DFT results

Compound & Symmetry & Method & Remark & Alloy formation energy referenced to the Fm$\bar{3}$m phases of iridium and copper [meV/atom] \\
\hline
CuIr & P4/mmm & r²SCAN & doubtful: it includes the strain energy of another functional's geometry & 273.1 \\